{"compound": "KPb2Cl5", "space_group": "P21/c", "method": "PBE0", "remark": "it relaxed far from the starting structure; the highest of several in any direction", "wavenumber of the LO mode at the zone centre [cm^-1]": 228}
{"compound": "monoclinic SmNbO4", "method": "PBE+D3", "volume per atom [Å³ per atom]": 13}